Simulation summary

AlPd9Sn2 in P4/mmm by DFT (r2SCAN) -> imaginary dielectric function ε_2 (interband only) at 0.5 eV 43, imaginary dielectric function ε_2 (interband only) at 0.75 eV 31, imaginary dielectric function ε_2 (interband only) at 1 eV 27, imaginary dielectric function ε_2 (interband only) at 1.25 eV 43, imaginary dielectric function ε_2 (interband only) at 1.5 eV 49, imaginary dielectric function ε_2 (interband only) at 2 eV 33
Si2SrZn2 in I4/mmm by DFT (r2SCAN) -> imaginary dielectric function ε_2 (interband only) at 3 eV 23, imaginary dielectric function ε_2 (interband only) at 5 eV 7.2
FeCo7 in Fmmm by DFT (r2SCAN) -> imaginary dielectric function ε_2 (interband only) at 3 eV 17, imaginary dielectric function ε_2 (interband only) at 5 eV 4.4
VNi2Al3 in P4/mmm by DFT (r2SCAN) -> imaginary dielectric function ε_2 (interband only) at 3 eV 14, imaginary dielectric function ε_2 (interband only) at 5 eV 10
In2SrY in P4/mmm by DFT (r2SCAN) -> imaginary dielectric function ε_2 (interband only) at 3 eV 8.0, imaginary dielectric function ε_2 (interband only) at 5 eV 3.9
PdSc5Zn4 in P4/mmm by DFT (r2SCAN) -> imaginary dielectric function ε_2 (interband only) at 3 eV 10, imaginary dielectric function ε_2 (interband only) at 5 eV 9.5
Sr2Pt3AlSi4 in P-4m2 by DFT (r2SCAN) -> imaginary dielectric function ε_2 (interband only) at 3 eV 9.1, imaginary dielectric function ε_2 (interband only) at 5 eV 7.5
AuSe2Sn in R-3m by DFT (r2SCAN) -> imaginary dielectric function ε_2 (interband only) at 3 eV 21, imaginary dielectric function ε_2 (interband only) at 5 eV 4.5
Bi2MgZr in P4/mmm by r2SCAN+rVV10 -> imaginary dielectric function ε_2 (interband only) at 3 eV 12, imaginary dielectric function ε_2 (interband only) at 5 eV 11
AuCu6Ni2 in R-3m by DFT (r2SCAN) -> imaginary dielectric function ε_2 (interband only) at 3 eV 8.6, imaginary dielectric function ε_2 (interband only) at 5 eV 5.2
AgAu3 in P63/mmc by DFT (r2SCAN) -> imaginary dielectric function ε_2 (interband only) at 0.5 eV 70, imaginary dielectric function ε_2 (interband only) at 0.75 eV 22, imaginary dielectric function ε_2 (interband only) at 1 eV 9.2, imaginary dielectric function ε_2 (interband only) at 1.25 eV 4.8, imaginary dielectric function ε_2 (interband only) at 1.5 eV 3.5, imaginary dielectric function ε_2 (interband only) at 2 eV 2.6
Ga2In3Mg2 in P-1 by DFT (r2SCAN) -> imaginary dielectric function ε_2 (interband only) at 0.5 eV 106, imaginary dielectric function ε_2 (interband only) at 0.75 eV 82, imaginary dielectric function ε_2 (interband only) at 1 eV 69, imaginary dielectric function ε_2 (interband only) at 1.25 eV 58, imaginary dielectric function ε_2 (interband only) at 1.5 eV 50, imaginary dielectric function ε_2 (interband only) at 2 eV 31
As2CaCu2 in I4/mmm by DFT (r2SCAN) -> imaginary dielectric function ε_2 (interband only) at 0.5 eV 9.7, imaginary dielectric function ε_2 (interband only) at 0.75 eV 14, imaginary dielectric function ε_2 (interband only) at 1 eV 21, imaginary dielectric function ε_2 (interband only) at 1.25 eV 29, imaginary dielectric function ε_2 (interband only) at 1.5 eV 24, imaginary dielectric function ε_2 (interband only) at 2 eV 8.2
InLa2Ni4Sb3 in P-4m2 by DFT (r2SCAN) -> imaginary dielectric function ε_2 (interband only) at 0.5 eV 48, imaginary dielectric function ε_2 (interband only) at 0.75 eV 27, imaginary dielectric function ε_2 (interband only) at 1 eV 18, imaginary dielectric function ε_2 (interband only) at 1.25 eV 15, imaginary dielectric function ε_2 (interband only) at 1.5 eV 14, imaginary dielectric function ε_2 (interband only) at 2 eV 15
Sr2RuGa3 in P63/mmc by DFT (r2SCAN) -> imaginary dielectric function ε_2 (interband only) at 3 eV 10, imaginary dielectric function ε_2 (interband only) at 5 eV 7.0
NaPbPd in Fmmm by DFT (r2SCAN) -> imaginary dielectric function ε_2 (interband only) at 0.5 eV 37, imaginary dielectric function ε_2 (interband only) at 0.75 eV 14, imaginary dielectric function ε_2 (interband only) at 1 eV 12, imaginary dielectric function ε_2 (interband only) at 1.25 eV 21, imaginary dielectric function ε_2 (interband only) at 1.5 eV 24, imaginary dielectric function ε_2 (interband only) at 2 eV 17